monoclinic Li<sub>6</sub>Ag<sub>5</sub>Zn (No. 12) | DFT-r2SCAN | states at the Fermi level per eV per atom of its element (Ag 4d): 0.028 | states at the Fermi level per eV per atom of its element (Zn 3d): 0.004
tetragonal AgGaSn<sub>2</sub> (No. 123) | DFT-r2SCAN | states at the Fermi level per eV per atom of its element (Ag 4d): 0.054 | states at the Fermi level per eV per atom of its element (Ga 4s): 0.089 | states at the Fermi level per eV per atom of its element (Ga 4p): 0.27 | states at the Fermi level per eV per atom of its element (Sn 5s): 0.11 | states at the Fermi level per eV per atom of its element (Sn 5p): 0.34